DFT results

According to r2SCAN + T-matrix, substitutional antimony on the boron site in zinc blende boron nitride (zero net charge) (remark: not checked against measurements) has a phonon-scattering resonance frequency f_res of 5.3 THz.
At the r2SCAN level, In-doped AlN in the planar-constrained layered hexagonal phase (8.33% overall cation substitution, dopants only in every other (0001) plane) (relaxed lattice, Al44In4N48 simulation cell) (remark: not checked against measurements) shows a unit-cell edge length a of 3.327 Å and a c-axis lattice constant of 4.243 Å.
According to PBEsol ΔSCF on r2SCAN+rVV10 geometries, a C atom (bonded to O and Mo; one of 4 alike) of intact adsorbed Mo(CO)6 on Ir(111) with a quarter monolayer of O adsorbed at fcc hollows in a (2×2) pattern (0.98 nm⁻² coverage) (remark: its lab check passed, but had no case like this; partly dissociated, with a bond stretched by over 18%; at best metastable, as a reacted form is lower; a bond of the surface opens) has a C 1s core-level binding energy relative to E_F (calibrated against one experimental peak) of 286.10 eV.
According to PBE0-D3(BJ)//ωB97X-D3(BJ), fragmentation of a free Ni(O2CH) molecule into Ni⁺ + O2CH⁻ by inelastic electron scattering (remark: not checked against measurements) has a thermodynamic threshold energy at 0 K of 8.35 eV.
At the r2SCAN+rVV10 level, the reaction O-H* + (O)2SiHCl* → (O)3SiH* + HCl (later ligand exchange; following O-H* + SiHCl3 → O-SiHCl2* + HCl and then O-H* + O-SiHCl2* → (O)2SiHCl* + HCl; the grafted Si is bonded to two O of the surface) on amorphous SiO2 with 4.1 OH per nm² (1.45 nm² cell) (remark: not checked against measurements; may be largely strain; one patch of a glass that a learned potential made) shows an energy of reaction to the separated products of 1.98 eV, a reaction energy ΔE before by-product desorption, products adsorbed of 1.75 eV and an energy needed to release the adsorbed product into the gas phase of 0.23 eV.
At the r2SCAN-D4//ωB97X-D3(BJ) level, the electron-impact fragmentation of Mg(CF3)Cl gas into the cation Mg(CF3)⁺ and the atomic anion Cl⁻ (remark: not checked against measurements) shows a thermodynamic threshold energy at 0 K of 8.66 eV.
At the detailed balance with unit sticking on optB88-vdW//rev-vdW-DF2 level, CH3CH(CH3)OH on Al-terminated γ-TiAl(110) (remark: the same calculation in rev-vdW-DF2 missed its lab check on binding energies) shows a log₁₀ of the desorption rate coefficient in s⁻¹ at 200 °C of 7.6, a log₁₀ of the desorption rate coefficient in s⁻¹ at 300 °C of 9.1 and a log₁₀ of the desorption rate coefficient in s⁻¹ at 400 °C of 10.1.
According to r2SCAN ΔSCF on r2SCAN+rVV10 geometries, a surface O atom (bonded to Si, and to Hf of the adsorbate; 0.1 Å below the adsorbate-free surface's top heavy atom) beside the adsorbed product of the step O-H* + HfCl4 → O-HfCl3* + HCl on Si(111), with one OH on each top Si atom (coverage 0.87 per nm²) (remark: its lab check passed, but had no case like this; an idealized termination; the product may have lower forms) has an O 1s core-level binding energy (CLBE, from the surface's pre-adsorption vacuum level, aligned to one measured peak) of 534.92 eV.
According to ωB97M-V//ωB97X-D3(BJ), the gas-phase dissociation CH2=C=O⁺ → CHCO + H⁺ (parent molecule: ketene) (remark: not checked against measurements) has a dissociation energy at 0 K of 8.42 eV.
According to ωB97X-D3(BJ), gaseous AlCl3⁺ (doublet, cation of: aluminium trichloride) has a zero-point energy of 0.124 eV.
At the rev-vdW-DF2 level, C2H4 on the bare platinum (111) surface (molecular adsorption, coverage 0.94 nm⁻²) shows a length of the shortest adsorbate-to-surface C-Pt bond of 2.11 Å.
According to r2SCAN+rVV10, single Ag atom on free-standing graphene with a six-atom vacancy (one ring removed) whose 6 edge atoms are substituted by N (remark: this method missed its lab check) has a binding energy at the global-minimum site with respect to the free atom, positive if bound of 3.29 eV, an energy at the most stable site relative to bulk Ag of -0.13 eV and an energy change from an adatom on the pristine sheet to the most stable site of -3.01 eV.
According to LC-ωPBE-D3(BJ)/SMD//B3LYP-D4 with no outer waters, [Ga(H2O)6]3+ + C5H7O2- = [Ga(C5H7O2)(H2O)4]2+ + 2 H2O (aqueous) (ligand, in any protonation state: acetylacetonate) (remark: the same calculation in ωB97M-V/SMD missed its lab check; the method's mean absolute error on like measurements is 8.8 log units) has a log10 of the association constant at 25 °C of 25.1.
At the PBEsol level, H migration by the interstitial mechanism in C in Fd-3m (path: the lowest for long-range travel, charge -1) (remark: the same calculation in r2SCAN missed its lab check) shows a volume of migration, defined as +∂E_m/∂p of -0.6 Å³, a dE_m/dε for in-plane biaxial strain, (001) plane (ε > 0 in tension, min. over orientations) of -21 meV/%, a dE_m/dε for in-plane biaxial strain, (001) plane (ε > 0 in tension, max. over orientations) of 127 meV/%, a smallest signed change in migration barrier per unit tensile strain over all orientations, uniaxial stress along [110] of -134 meV/% and a max. dE_m/dε over orientations (uniaxial stress ∥ [110], tensile ε > 0) of 114 meV/%.
According to RPBE//r2SCAN+rVV10, the reaction O(surface) + F2(g) → 2 F(surface) + 1/2 O2(g) on fluorinated MgO(111), with 13.1 bridging F per nm², after replacing 2.2 O per nm² by 2 F each (0.92 nm² cell) (remark: not checked against measurements; a rebuilt layer, which a real surface needn't reach) has a ΔE_r averaged over coverage from 0 to this value of -4.16 eV.
At the rev-vdW-DF2 level, an ordered monolayer of the phosphonic acid C12H27O3P (R-PO(OH)2 → RPO3H* + H*, R = dodecyl, H* on a surface anion) on bare m-WO3(001) surface (3.69 molecules/nm², 2 per cell) (remark: not checked against measurements; protons moved, so the layer isn't quite the equation's product) shows an average reaction energy per adsorbate (uncoated surface and gas as reference, negative = favourable) of -2.80 eV and an area-normalized reaction energy with respect to the uncoated substrate and the vapor (negative values favorable) of -10.3 eV/nm².
According to r2SCAN, an O2 molecule at an interstitial site in amorphous InGaZnO with an In:Ga:Zn ratio of 4:1:1 (charge 0, as a triplet O2 molecule, with O bonded to Zn at 2.33 Å, and O bonded to no metal) (remark: a learned potential made the glass) has an O–O bond length of 1.214 Å, a highest harmonic vibrational frequency of the defect atoms (host fixed) of 1507 1/cm and an average Bader effective charge of the O in question of -0.07 e.
According to r2SCAN+rVV10, a full inhibitor layer of imidazole (bound by imidazole → C3H3N2* + ½ H2) on clean W(110) surface (inhibitor coverage 6.1 nm⁻² (molecules), 1.48 nm² cell) has a work function of 1.79 eV.
At the r2SCAN+rVV10 level, the reaction Al(NMe2)* + 2 F* → Al vacancy + AlF2(NMe2)(g) at a top Al atom (originally bonded to 3 O and 3 F) on fluorine-passivated α-Al2O3(0001) with 15.3 fluorine atoms per nm² (A = 1.37 nm² per surface cell) (remark: not checked against measurements) shows a desorption energy of the volatile etch product of 3.75 eV.
According to detailed balance with unit sticking on r2SCAN+rVV10//rev-vdW-DF2, SiI4 adsorbed on Si-terminated NiSi2(111) (remark: the same calculation in rev-vdW-DF2 missed its lab check on binding energies; an adsorbate has partly split) has a log₁₀ of the desorption rate coefficient in s⁻¹ at 200 °C of 8.8, a log₁₀ of the desorption rate coefficient in s⁻¹ at 300 °C of 10.0 and a log₁₀ of the desorption rate coefficient in s⁻¹ at 400 °C of 10.8.
At the r2SCAN level, an O atom (bonded to 2 In and 1 Ga; to 2 In and 2 Ga without the defect; 2.42 Å from the defect) at an O vacancy (charge 0; the missing O was bonded to 1 In and 2 Ga; nearest metals Ga at 1.3 Å, Ga at 1.6 Å, In at 2.2 Å, In at 3.4 Å and Ga at 3.4 Å) in amorphous In-Ga-Zn oxide (In:Ga:Zn = 1:4:1) (remark: such values missed their lab check; a learned potential made the glass) shows a ¹⁷O QCC (C_Q) of 3.99 MHz and an electric field gradient asymmetry parameter of 0.79.
According to RPBE//rev-vdW-DF2, H2 adsorbed on Ru(0001) precovered with 2.9 tmm per nm² (1.02 nm² cell, tmm: trimethylenemethane) (remark: the same calculation in rev-vdW-DF2 missed its lab check on clean surfaces; an adsorbed state may be short-lived) has a binding energy to the surface (negative if bound) of 0.09 eV.
According to RPBE//r2SCAN+rVV10, the reaction SiH3* + H* → SiH2* + H2(g) (elimination from an adsorbed fragment; the group's H leaves with the other site's H) at two bonded surface atoms (Ge-SiH3 and Ge-H) on hydrogen-passivated germanium (110) surface outside the reaction site (lateral cell area of 1.36 nm²) (remark: not checked against measurements; other bonds change too) has a barrier for the back reaction of the adsorbed products of 0.84 eV.
At the ωB97M-V/SMD//B3LYP-D4 with no outer waters level, the aqueous conversion of [Sc(C2H6O7P2)(H2O)5]⁺ (capped trigonal prismatic, singlet, ligand bound by 2 phosphoryl O, protonated at alcohol O and phosphoryl O ×2) to [Sc(C2H6O7P2)(H2O)4]⁺ (octahedral, singlet, ligand bound by 2 phosphoryl O, protonated at alcohol O and phosphoryl O ×2) (balanced by liquid water; ligand, in any protonation state: 1-hydroxyethane-1,1-diphosphonate) (remark: not checked against measurements) shows a ΔG° at 25 °C of -2.5 kJ/mol.